{"compound": "tetragonal Al3Rh4Ti (113) surface", "space_group": "P4/mmm", "method": "r²SCAN", "work function [eV]": 4.41}